DFT results

1. monoclinic BaBiO$_{3}$ in #12: r2SCAN signed distance to the hull of all other phases (positive above) -21 meV per atom
2. cubic IrPdIn$_{2}$ in #225: r2SCAN+rVV10 signed distance to the hull of all other phases (positive above) 45 meV per atom, density of states at the Fermi energy 0.47 per eV per atom
3. cubic Ti$_{3}$PdN in #221: r2SCAN signed distance to the hull of all other phases (positive above) 15 meV per atom
4. triclinic CsMg$_{6}$Al$_{5}$Te$_{14}$ in #1: r2SCAN signed distance to the hull of all other phases (positive above) -4 meV per atom
5. orthorhombic AgAuSe in #70: r2SCAN+D4 (remark: with spin-orbit coupling) signed distance to the hull of all other phases (positive above) 63 meV per atom
6. tetragonal CuCdZnAlTe$_{4}$ in #82: r2SCAN signed distance to the hull of all other phases (positive above) 11 meV per atom, cohesive energy E$_{c}$ 2.87 eV per atom
7. tetragonal MgHg$_{2}$ in #139: r2SCAN signed distance to the hull of all other phases (positive above) 19 meV per atom, density of states at the Fermi energy 0.25 per eV per atom
8. orthorhombic VCr$_{3}$SiB$_{4}$ in #44: r2SCAN signed distance to the hull of all other phases (positive above) 34 meV per atom, density of states at the Fermi energy 0.34 per eV per atom
9. SrPb2BiAuS5 in Cm: rev-vdW-DF2 (remark: with spin-orbit coupling) signed distance to the hull of all other phases (positive above) 52 meV per atom
10. wurtzite LiF in #186: r2SCAN signed distance to the hull of all other phases (positive above) 32 meV per atom
11. Pt16Sn16S15 in R3: r2SCAN signed distance to the hull of all other phases (positive above) 49 meV per atom
12. trigonal Po$_{2}$Te$_{3}$ in #156: r2SCAN+rVV10 (remark: with spin-orbit coupling) signed distance to the hull of all other phases (positive above) 58 meV per atom